Calculated properties

Task: estimate the HSE06 hybrid DFT result for a strontium dopant on a gallium site (Sr_Ga) in zinc blende GaAs.
Answer: nearest-neighbour Sr–As distance, charge state 0 2.80 angstrom, off-center displacement of Sr (charge state 0) 1.02 angstrom, nearest-neighbour Sr–As distance, charge state -1 2.82 angstrom and off-center displacement of Sr (charge state -1) 0.96 angstrom